[r2SCAN meta-GGA] WSi2 (C11b), (112)[1-10] symmetric tilt GB, W on Si site, substituting on the most open Si site, one antisite atom per 0.82 nm² (remark: not checked against measurements): impurity segregation energy with respect to a substitutional lattice site in bulk WSi2 (negative if bound) = -1.24 eV